Calculated properties

amorphous SiO2 with 4.1 OH per nm², reaction [C2H3O2]* + MoO2Br2 → Br* + [C2H3O2]MoO2Br at a full inhibitor layer of acetic acid (bound by AcOH + OH* → C2H3O2* + H2O; 3.4 per nm²), 1.45 nm² cell; optB88-vdW//r2SCAN+rVV10 (remark: not checked against measurements; a higher saddle may lie on the way; an unconfirmed saddle; one patch of a glass that a learned potential made; the slab has a lower form); transition-state energy (relative to the separated reactants) 0.85 eV; activation barrier (from the adsorbed state) 1.76 eV